Computed values

Compound  Symmetry  Theory  Mixing energy relative to MnCoPtNi and WCoPtNi in the Pmmm structure [meV atom⁻¹]  Poisson's ratio (Voigt–Reuss–Hill average)  Speed of sound (longitudinal, polycrystalline) [km s⁻¹]  Shear sound speed (polycrystalline) [km s⁻¹]  Debye temperature from elastic constants [K]
Co3Mn2Ni3Pt3W  P-1  PBEsol  -40.20  0.274  5.410  3.019  434.0